Calculated properties

GGA-PBEsol predicts that tetragonal potassium aluminum telluride KAlTe2 (space group I4/mcm, #140) has a lattice parameter a of 8.504 angstrom, a c lattice constant of 6.901 angstrom, a ρ_calc of 4.275 g/cm3, a mean distance to the closest neighbouring atom of 2.852 angstrom and a minimum atomic pair distance r_min of 2.653 angstrom.
r²SCAN gives tetragonal Pb2STe (space group P4/mmm, #123) a lattice parameter a of 4.447 angstrom, a c lattice constant of 6.293 angstrom, a ρ_calc of 7.660 g/cm3, a mean distance to the closest neighbouring atom of 3.144 angstrom and a mean nearest-neighbour (NN) distance of sulfur for a coordination number of 6 of 3.145 angstrom.
GGA-PBEsol predicts that Au substituting for Pd in Pd (space group Fm-3m) (1 in 27) has a lattice parameter a of 3.882 angstrom, an avg. dopant–NN distance (12 neighbors) of 2.757 angstrom and a relative variation of the volume per atom of 0.624 %.
GGA-PBEsol gives an atomically thin sheet of MoSSe a lattice parameter a of 3.202 angstrom, a mean distance to the closest neighbouring atom of 2.435 angstrom, a separation of the outermost nuclei along the surface normal of 3.225 angstrom and a mean nearest-neighbour (NN) distance of molybdenum for a coordination number of 6 of 2.454 angstrom.